Calculated properties

PBEsol run on Ti2MoPdCd [I4mm, no. 107] finished: Allen–Dynes logarithmic average frequency = 17.8 meV, product λ⟨ω²⟩ of EPC constant and mean square phonon frequency = 154 meV², μ₀H_c(0 K) = 0 mT
PBEsol run on ScTiN2 [I41/amd] finished: Allen–Dynes logarithmic average frequency = 38.6 meV, λL (clean limit) = 43 nm, coherence length ξ of the defect-free superconductor = 168 nm, relative width of the superconducting gap distribution on the Fermi surface = 50 %, product λ⟨ω²⟩ of EPC constant and mean square phonon frequency = 1057 meV²
PBEsol run on HfTaMo [I4mm, no. 107] finished: Allen–Dynes logarithmic average frequency = 11.8 meV, λL (clean limit) = 52 nm, coherence length ξ of the defect-free superconductor = 39 nm, relative width of the superconducting gap distribution on the Fermi surface = 65 %, product λ⟨ω²⟩ of EPC constant and mean square phonon frequency = 208 meV², defect-free depairing current density jdp = 94 MA/cm²
PBEsol run on Pd4H3 [R-3m, no. 166] finished: Allen–Dynes logarithmic average frequency = 31.2 meV, λL (clean limit) = 38 nm, coherence length ξ of the defect-free superconductor = 441 nm, relative width of the superconducting gap distribution on the Fermi surface = 86 %, product λ⟨ω²⟩ of EPC constant and mean square phonon frequency = 861 meV²